Computed values

With RPBE//rev-vdW-DF2, we obtain for the surface step Al(CH₃CH(CH₂)CH₃)F₂* → AlF₂* + CH₃CH(CH₂)CH₃* on ZrAl₃(110) (D023 structure, Al-terminated) a barrier height from the adsorbed reactant to the transition state of 0.56 eV and a TS energy vs. gas-phase reactant of -0.70 eV.
With r2SCAN+rVV10//rev-vdW-DF2, we obtain for the reaction Rh(Me-amd)(CO)* → Rh(Me-amd)* + CO* on Si-terminated MnP-type RhSi(011) (axes b < a < c) precovered with 15.2 Si per nm² (1.58 nm² cell, Me-amd: N,N'-dimethylacetamidinate) (remark: the same calculation in rev-vdW-DF2 missed its lab check on clean surfaces' barriers; the surface itself rearranges; an adsorbed state may be short-lived; the barrier may be far too high, as the path may not begin at the reactant's lowest pose) a barrier height from the adsorbed reactant to the transition state of 1.14 eV.
Calculations on the reaction Hf(CH3O)(MeCp)2(CH3)* → Hf(CH3O)(MeCp)2(CH2)* + H* on Hf/N-terminated HfN(100) with RPBE//rev-vdW-DF2 (remark: the reactant is unbound in this method, so this means little) yield a barrier height from the adsorbed reactant to the transition state of 1.16 eV.
With rev-vdW-DF2, we obtain for the reaction Al(N(CH3)2)(Cp)* → Al(N(CH3)2)* + (Cp)* on Al/Cu-terminated η2-CuAl(001) (axes b < c < a) (remark: this method missed its lab check) a barrier height from the adsorbed reactant to the transition state of 0.49 eV.
Calculations on dissociation of adsorbed SiH₄ into SiH₃* and H* on Si-terminated NiSi₂(111) bearing 5.2 CH₂CHCH₂ per nm² (cell cross-section 1.15 nm^2) with rev-vdW-DF2 (remark: this method missed its lab check on clean surfaces' barriers; the surface itself rearranges; the layer has a lower arrangement that the search missed; the search may have missed a lower arrangement of the layer) yield a barrier height from the adsorbed reactant to the transition state of 1.41 eV and an Ea of the reverse step, with the products adsorbed apart as the reference of 1.94 eV.
Calculations on the reaction Ni(iPr-dad)* → Ni(CH3CH(CH2)NCHCHNCH(CH3)CH3)* + H* on Al-terminated NiAl(100) (iPr-dad: 1,4-diisopropyl-1,4-diazabutadiene) with r2SCAN+rVV10//rev-vdW-DF2 (remark: the same calculation in rev-vdW-DF2 missed its lab check) yield a barrier height from the adsorbed reactant to the transition state of 1.24 eV.
Calculations on Rh(CH₂CHCH₂)(CO)₂* → Rh(CO)₂* + CH₂CHCH₂* over RhAl(110) terminated by Al and Rh, CH₃CH(CH₂)CH₃ precoverage 2.0 nm⁻² (cell cross-section 1.01 nm^2) with optB88-vdW//rev-vdW-DF2 (remark: the same calculation in rev-vdW-DF2 missed its lab check on clean surfaces' barriers; the layer rearranges into a higher form than its reference, and a lower one may exist) yield a barrier height from the adsorbed reactant to the transition state of 0.52 eV, a TS energy vs. gas-phase reactant of -2.58 eV and a coverage-induced shift of the transition-state energy from its clean-surface value, both relative to the gas phase of -0.20 eV.
With rev-vdW-DF2, we obtain for the dissociation of adsorbed HCHO into adsorbed HCO and H on CO-precovered Ru(0001) (9.8 CO per nm²) (cell cross-section 1.02 nm^2) (remark: this method missed its lab check on clean surfaces' barriers) a barrier height from the adsorbed reactant to the transition state of 0.36 eV, an Ea of the reverse step, with the products adsorbed apart as the reference of 0.76 eV and a coverage-induced shift of the transition-state energy from its clean-surface value, both relative to the gas phase of 0.49 eV.
Calculations on the SiH₃Cl* → SiH₂Cl* + H* step on IrSi(011) with Si termination, axes b < a < c, and 8.9 Cl per nm² preadsorbed (cell cross-section 1.57 nm^2) with optB88-vdW//rev-vdW-DF2 (remark: the same calculation in rev-vdW-DF2 missed its lab check on clean surfaces' barriers; the saddle has no imaginary mode on a rigid slab; DFT didn't follow the whole path) yield a barrier height from the adsorbed reactant to the transition state of 0.54 eV and a coverage-induced shift of the transition-state energy from its clean-surface value, both relative to the gas phase of 0.58 eV.
Calculations on TiF₂(ads) → TiF(ads) + F(ads) on Al₃Ti(110) (Al termination, C precoverage 10.7 nm⁻²) (cell cross-section 1.4 nm^2) with optB88-vdW//rev-vdW-DF2 (remark: the same calculation in rev-vdW-DF2 missed its lab check on clean surfaces' barriers; the surface itself rearranges; the layer rearranges into a lower form than its reference; an adsorbed state may be short-lived; the layer has a lower arrangement that the search missed; the saddle has no imaginary mode on a rigid slab; counts from the reactant's rearranged layer; the top may be too high, as its layer is in a higher form than the reactant's; may include a further rebuilding of the surface; the saddle is mainly another motion than the bond's breaking) yield a barrier height from the adsorbed reactant to the transition state of 0.69 eV.
Calculations on the elementary step SiHOC(CF₃)(CHC(CF₃)(O))* → SiH* + hfac* over Rh(100) (hfac: hexafluoroacetylacetonate) with rev-vdW-DF2 (remark: this method missed its lab check) yield a barrier height from the adsorbed reactant to the transition state of 0.32 eV.
With RPBE//rev-vdW-DF2, we obtain for the reaction Ru(CH3CH(CH2)CH3)F4* → RuF4* + CH3CH(CH2)CH3* on Al/Ru-terminated RuAl(110) a barrier height from the adsorbed reactant to the transition state of 1.81 eV.
Calculations on the dissociation of adsorbed MoO₂F₂ into adsorbed MoO₂F and F on C₂H₅-precovered Mo(110) (3.6 C₂H₅ per nm²) (cell cross-section 1.12 nm^2) with rev-vdW-DF2 (remark: this method missed its lab check on clean surfaces' barriers) yield a barrier height from the adsorbed reactant to the transition state of 0.51 eV, a TS energy vs. gas-phase reactant of -3.40 eV and a coverage-induced shift of the transition-state energy from its clean-surface value, both relative to the gas phase of 0.20 eV.
With RPBE//rev-vdW-DF2, we obtain for the reaction Ir(MeCp)(chd)* → Ir(MeCp)* + chd* on Ir(211) precovered with 5.5 H per nm² (1.82 nm² cell, chd: 1,3-cyclohexadiene) (remark: an adsorbate's ring lies on the surface, and has nearly left its metal) a barrier height from the adsorbed reactant to the transition state of 0.44 eV.
Calculations on the surface reaction SiHN(C(CH₃)(NCH₃))(CH₃)(ads) → Me-amd(ads) + SiH(ads) on CoSi₂(110) (Co/Si termination) (Me-amd: N,N'-dimethylacetamidinate) with rev-vdW-DF2 (remark: this method missed its lab check; the barrier may be too low, as DFT didn't follow the whole path; an earlier saddle may be higher) yield a barrier height from the adsorbed reactant to the transition state of 0.31 eV.
With rev-vdW-DF2, we obtain for the cleavage of adsorbed SiH₃Cl to adsorbed SiH₂Cl plus adsorbed H on Ru/Si-terminated CsCl-type RuSi(110) precovered to 2.1 tmm per nm² (0.97 nm² cell, tmm: trimethylenemethane) (remark: this method missed its lab check on clean surfaces' barriers; it may split as it lands) a barrier height from the adsorbed reactant to the transition state of 0.30 eV.